First-principles data

Sr$_{3}$Zn in P4/mmm was studied in GGA-PBEsol, where its near-Fermi-level density of states (DOS, window half-width ≈ 0.4 eV) equals 0.992 states/eV per atom.

Within TPSS, Zr$_{6}$Al$_{2}$BC in Fm-3m (periodic 1/1 multilayer) (remark: doubtful: the average over energy may be far from the value at the Fermi level itself, and can even change the other way) is found to have a near-Fermi-level density of states (DOS, window half-width ≈ 0.4 eV) of 0.487 states/eV per atom.

Within MACE-MPA-0 (machine-learned potential), LiMgIr4Sn4 in P21/m (2 + 2 superlattice) is found to have a V/N of 18.8 Å³ per atom.

Rb$_{2}$HfF$_{4}$Br$_{2}$ in C2/m was studied in r²SCAN, where its CBM effective mass equals 3.39 m₀.

A two-dimensional (2D) nanosheet of PbSnSe$_{2}$ (double layer, interlayer rotation 180°, Pb at the Se top site) was studied in r²SCAN+rVV10, where its cell length a equals 4.045 Å, its mean nearest-neighbour distance equals 2.785 Å, its separation of the outermost nuclei along the surface normal equals 14.62 Å and its center-to-center interlayer distance equals 9.101 Å.

YCoFeSi2 in I-4m2 was studied in r²SCAN, where its crystallographic density D$_{x}$ equals 5.921 g/cm³, its mean nearest-neighbour distance equals 2.407 Å, its cell length a equals 3.909 Å, its c-axis lattice parameter equals 9.539 Å and its mean interatomic distance between silicon and its 5 nearest neighbouring atoms equals 2.308 Å.

A sheet of SnAsSe3 (two layers, parallel, Se over a deeper Se) was studied in r²SCAN, where its near-Fermi-level density of states (DOS, window half-width ≈ 0.2 eV) equals 0.496 states/eV per atom.

Within MACE-MPA-0 (machine-learned potential), monoclinic Zn2Hg4TeSSe4 in Cm (2 + 2 superlattice) is found to have an E$_{f}$ of -0.34 eV atom⁻¹.